transition state in the aqueous oxidation of the Si-Sb bond of SiH2(OH)-SbH2 (a cluster model of antimony-doped silicon) by ClO⁻, 3 further explicit waters, etchant at 1 mol/L, one-step oxidation; at this point: Si-O forms, Sb-O forms, Si-Sb breaks and O-Cl breaks
functional: ωB97M-V/SMD//B3LYP-D4
Si-Sb WBO (bond to leaving group): 0.90
IAO partial charge of the central Si: 0.90 e
partial charge on the leaving antimony from intrinsic atomic orbital analysis: 0.11 e
Wiberg index for the partially formed Si-O bond: 0.26

zinc telluride, interstitial H (H(i)), q = -1, C2v
functional: HSE06 at r2SCAN's lattice
mean bond length d_H–Zn from the defect H to its 2 nearest Zn atoms (64-atom host supercell, 1×1×1 k-mesh): 1.744 Å

β-Ga2O3 (C2/m), Zn on Ga's site next to interstitial Li, in its lowest form at each charge
functional: hybrid DFT (HSE06)
remark: the supercell may bias an open shell's anisotropy; not checked against measurements
change in charged-state formation energy at EF = VBM, q = +1, hydrostatic ΔV/V = -1.5%: 156 meV
change in charged-state formation energy at EF = VBM, q = +1, hydrostatic ΔV/V = +1.5%: -149 meV
change in defect formation energy at +2% biaxial strain in the (001) plane for charge state +1, with the Fermi level at the VBM: -377 meV
change in defect formation energy at -1% strain under uniaxial stress along [100], charge state +1, Fermi level at the VBM: 141 meV
change in defect formation energy at +1% strain under uniaxial stress along [100], charge state +1, Fermi level at the VBM: -138 meV

hexagonal La2O3 (P-3m1), Pt on La's site
functional: DFT (r2SCAN)
nearest-neighbor Pt-O distance (charge state +2): 2.01 Å
Pt off-site displacement, q = +2: 0.29 Å
nearest-neighbor Pt-O distance (charge state +1): 2.09 Å
Pt off-site displacement, q = +1: 0.31 Å
nearest-neighbor Pt-O distance (charge state -1): 2.02 Å
Pt off-site displacement, q = -1: 1.18 Å

cubic gallium(III) antimonide (F-43m), (111)[11-2] shear at a constant hydrostatic pressure of 4 GPa, other stress components relaxed, stress and strain relative to the hydrostatic state
functional: DFT (PBEsol)
remark: not checked against measurements
ideal shear strength (ISS) taken as the first peak in true stress: 2.73 GPa
engineering shear strain γ at the ideal shear strength: 21 %

cubic diamond (carbon), pair made of a substitutional Be atom and a substitutional O atom (Be(C)–O(C)), charge +1, spin 1/2, about Cs symmetry, nucleus: C with 4 C at 1.50 to 1.55 Å, 1.5 Å from the atom with the most spin
functional: PBEsol on HSE06 geometries
¹³C isotropic hyperfine parameter a_iso: -5.91 MHz
dipolar part of the ¹³C hyperfine interaction, (A∥ − A_iso)/2: 1.99 MHz
net unpaired spin inside the atomic Voronoi polyhedron: 0.010 electrons

clean AlAs(110), reaction Te(C2H5)2(g) → TeC2H5* + C2H5* (dissociative adsorption; TeC2H5 goes to the As atom and C2H5 to the Al atom) at two bonded surface atoms (bare Al and bare As), 1.36 nm² cell
functional: r2SCAN+rVV10
zero-point correction to the barrier height measured from the adsorbed reactants: -0.09 eV
ΔZPE (separated reactants → transition state): -0.07 eV
ΔE_ZPE for reactant adsorption before reaction: 0.02 eV
ΔZPE_rxn (separated reactants → product): -0.02 eV

α-quartz silicon(IV) oxide (P3221), pair made of a substitutional S impurity at the O site and a vacant Si site (S(O)–Vac(Si)), charge +1, spin 1/2, about C1 symmetry, nucleus: S with 2 O at 1.57 to 1.59 Å, part of the defect and with the most spin
functional: DD-PBE0 on HSE06 geometries
remark: this charge is never the stable one; the sign means little, as η is near 1
³³S nuclear quadrupole coupling constant: 37.7 MHz

θ-aluminum(III) oxide, pair made of a substitutional Mg impurity at the Al site and a substitutional Mg impurity at the Al site (Mg(Al)–Mg(Al)), charge 0, spin 1, on the Al site with 6 O at a mean 1.93 Å and the Al site with 6 O at a mean 1.93 Å, about Ci symmetry, nucleus: O with 2 Al at 1.75 to 1.92 Å and 2 Mg at 2.01 to 2.06 Å, 2.83 Å from the atom with the most spin, mean of 2 alike
functional: hybrid DFT (HSE06)
isotropic part of the ¹⁷O hyperfine tensor: -1.58 MHz
¹⁷O anisotropic hfi parameter (A∥ − a)/2: -2.81 MHz
nuclear quadrupole coupling constant of ¹⁷O: -1.95 MHz
EFG asymmetry parameter η: 0.42
net unpaired spin inside the atomic Voronoi polyhedron: 0.030 electrons
s-orbital spin population in the atom's PAW sphere: 0.001 electrons

non-crystalline SiOCN with 11 atom % H (represented by Si40O40N18C10H14), reaction Si-C + H2S → Si-SH + H-C of one molecule with one Si-C bond, site picked for a low transition state and a low product: 1.98 Å bond, attacked Si coordinated by 2 O, 1 N and 1 C, leaving C coordinated by 2 H and 2 Si at 97°, 109°, 140° to the bond
functional: transition-state theory on r2SCAN+rVV10
remark: not checked against measurements; the glass is a bond-switching model; includes a lasting rearrangement of the glass; no tunnelling or back reaction
log10 of the number of reactions per bond per second at 400 °C when equilibrated with the gas at 1 bar: -3.4
log10 of the number of reactions per bond per second at 900 °C when equilibrated with the gas at 1 bar: 0.7

bare β-Si3N4(10-10), Cl atom (bonded to B, and to Si of the surface; one of 2 alike) of intact adsorbed BCl3, coverage 0.76 per nm²
functional: r2SCAN ΔSCF on r2SCAN+rVV10 geometries
remark: not checked against measurements; at best metastable, as a reacted form is lower; a bond of the surface opens
Cl 2p3/2 core-electron binding energy shift (ΔCEBE) relative to Cl bound to B in an isolated BCl3 molecule: 0.18 eV
Cl 2p3/2 CLS in the initial-state approximation, relative to Cl bonded to B in isolated BCl3 molecules: 1.91 eV
electronic relaxation part of the chlorine 2p3/2 XPS shift, referenced to Cl attached to B in BCl3 vapour: -1.73 eV

single oxygen vacancy near the interface between (100)-oriented orthorhombic Hf0.5Zr0.5O2 and the amorphous Al2O3 beneath it, at a depth of 2.3 Å in amorphous Al2O3 from interface 1, 3-fold coordinated by Al
functional: TASK
remark: one site in one model; a metastable level in HSE06; the same calculation in HSE06 missed its lab check
position of the +1/0 level above the valence-band top of orthorhombic Hf0.5Zr0.5O2: 3.28 eV

amorphous oxide of Ga and Zn in the atomic ratio 5:1, Ga atom (bonded to 4 O; 2.47 Å from the defect) at an O vacancy with one H 4.0 Å away (charge +1; as H on metal; the missing O was bonded to 3 Ga; the metals nearest to the vacant site are Ga at 1.7 Å, Ga at 2.1 Å, Ga at 2.4 Å, Ga at 3.0 Å and Ga at 3.4 Å)
functional: DFT (r2SCAN)
remark: not checked against measurements; a learned potential made the glass; includes a lasting rearrangement of the glass; without the cell's charged background, about 0.2 eV higher per unit of positive charge; with the core hole its sign may differ
Ga 1s binding energy shift in the initial-state approximation, relative to the Ga mean in the pristine film: -0.07 eV
initial-state Ga 1s core-level shift (CLS) from the same atom's binding energy in the pristine structure: -0.30 eV

amorphous oxide of In and Ga in the atomic ratio 3:1, O atom (bonded to 4 In; 3.90 Å from the defect) at an O vacancy holding two H (charge +2; as one H on metal and a hydroxyl; the missing O was bonded to 3 In and 1 Ga; nearest metals In at 2.1 Å, Ga at 2.2 Å, In at 2.2 Å, In at 2.5 Å and In at 3.4 Å)
functional: LAK on r2SCAN geometries
remark: such values missed their lab check; a learned potential made the glass
C_Q (e²qQ/h) of ¹⁷O: -1.28 MHz

amorphous oxide of In and Zn in the atomic ratio 2:1, O atom (bonded to 3 In at 2.07 to 2.08 Å), defect-free, melt-quenched sample 5
functional: LAK on r2SCAN geometries
remark: such values missed their lab check; a learned potential made the glass
C_Q (e²qQ/h) of ¹⁷O: 3.28 MHz

HfSiO4 (I41/amd), La on Hf's site next to interstitial H, charge +2, spin 1, about C1 symmetry, nucleus: La with 8 O at 2.33 to 2.47 Å and 1 H at 2.65 Å, part of the defect, 4.78 Å from the atom with the most spin
functional: hybrid DFT (HSE06)
remark: the defect's images may have set the spin's place; the isotropic part lacks core polarization
¹³⁹La isotropic hyperfine coupling constant: 17.7 MHz
axial component T of the ¹³⁹La A-tensor (A∥ = a_iso + 2T): -3.26 MHz

zinc-blende ZnS(110), with one H2S for each top Zn, a third of them split into SH and H, etch step *Zn + *SH + HI(g) → *Zn-I + H2S(g) (HI turning SH into H2S), 1.22 nm² cell
functional: ωB97M-V//r2SCAN+rVV10
remark: not checked against measurements; a higher saddle may lie on the way; no saddle was found
forward activation energy, relative to the initial state (IS): 0.25 eV

amorphous oxide of In and Ga in the atomic ratio 1:2, Ga atom (neighbours O at 1.80, 1.87 and 1.96 Å; nearest metal Ga at 2.86 Å; 4.01 Å from the defect) with the most spin in its sphere at an O vacancy holding one H (charge 0; as H on metal; the missing O was bonded to 2 In and 2 Ga; nearest metals Ga at 1.7 Å, Ga at 2.3 Å, In at 2.4 Å, In at 2.6 Å and Ga at 3.6 Å)
functional: LAK on r2SCAN geometries
remark: a learned potential made the glass; it may ionize in a larger cell; this form is never the stable one in HSE06
s-orbital spin population in the atom's PAW sphere: 0.159 electrons
p-electron spin moment of the atom within its PAW sphere: 0.099 electrons
local d spin magnetization in the PAW sphere: 0.004 electrons

gaseous Ta(NMe2)2, name: bis(dimethylamido)tantalum
functional: binary-encounter-Bethe (BEB) theory on G0W0 levels//ωB97X-D3(BJ)
remark: not checked against measurements
8 eV total electron ionisation (EI) cross-section: 1.61 Å²
10 eV total electron ionisation (EI) cross-section: 3.32 Å²
12 eV total electron ionisation (EI) cross-section: 5.04 Å²
15 eV total electron ionisation (EI) cross-section: 7.75 Å²
20 eV total electron ionisation (EI) cross-section: 12.9 Å²
30 eV total electron ionisation (EI) cross-section: 19.6 Å²

clean (111) surface of Ir, reaction Ru(EtCp)2 → C14H17Ru* + H* (dissociative adsorption), surface supercell of 1.02 nm²
functional: RPBE//r2SCAN+rVV10
remark: r2SCAN+rVV10 missed its lab check on barriers; a lower path may exist; other bonds change too
transition-state energy relative to the adsorbed state: 1.35 eV

*Al(C2H5)F2 → *Al(C2H5)F + *F on Ni2Al3(10-11) (Al-terminated)
functional: harmonic transition-state theory on rev-vdW-DF2
remark: this method missed its lab check on barriers
log10 of the rate constant of the forward reaction in s⁻¹ at 200 °C: 7.9
log10 of the rate constant of the forward reaction in s⁻¹ at 300 °C: 8.9
log10 of the rate constant of the forward reaction in s⁻¹ at 400 °C: 9.5
log10(k_rev/s⁻¹) at 300 °C, per site at unit coverages: 11.7
log10 of the reactive uptake coefficient per gas-surface collision at T = 300 °C: 0.0

gaseous TePh2, name: diphenyltellurium
functional: binary-encounter-Bethe (BEB) theory on Hartree-Fock orbitals with an ωB97M-V threshold
remark: not checked against measurements
Maxwell-averaged electron ionisation rate coefficient ⟨σv⟩ at Te = 2 eV: 1.8e-15 m³/s
Maxwell-averaged electron ionisation rate coefficient ⟨σv⟩ at Te = 3 eV: 1e-14 m³/s
Maxwell-averaged electron ionisation rate coefficient ⟨σv⟩ at Te = 5 eV: 5.3e-14 m³/s
Maxwell-averaged electron ionisation rate coefficient ⟨σv⟩ at Te = 10 eV: 2.3e-13 m³/s

diamond cubic Si (Fd-3m), Sn on Si's site, neutral
functional: PBEsol (partly with r2SCAN force constants) + T-matrix
remark: not checked against measurements
lowest resonant phonon-scattering frequency, sharp or broad, from the scattering phase shifts: 2.4 THz

amorphous oxide of In and Zn in the atomic ratio 5:1, O atom (bonded to 3 In and 1 Zn; 3.34 Å from the defect) at interstitial H (charge -1; as a hydroxyl; nearest metals Zn at 2.5 Å, Zn at 2.7 Å, In at 2.8 Å, In at 2.8 Å and In at 2.9 Å)
functional: DFT (r2SCAN)
remark: not checked against measurements; a learned potential made the glass; it may ionize in a larger cell; metals trap two of the electrons, and in HSE06 such forms are almost never as stable as charge +1; without the cell's charged background, about 0.2 eV higher per unit of positive charge; with the core hole its sign may differ
O 1s binding energy shift in the initial-state approximation, relative to the O mean in the pristine film: 0.27 eV
initial-state O 1s core-level shift (CLS) from the same atom's binding energy in the pristine structure: 0.01 eV